Calculated properties

formula	symmetry	system	method	result
4H-Ge	P6_3/mmc	uniaxially strained by +3% along [0001]	Tersoff (force field)	energy relative to the unstrained structure 9.453 meV per atom; uniaxial stress (tension positive) 4.402 GPa
C10H7Sb3	P-1	-	rVV10	average volume per atom 15 Å³/atom
Bi3SbS3	P2_1/m	-2% (100) biaxial strain	DFT-LDA	reciprocal of the direction-averaged inverse hole effective mass 0.197 mₑ
Zn2InSb2	I4/mmm	-	r2SCAN meta-GGA	formation enthalpy 0.0 eV atom⁻¹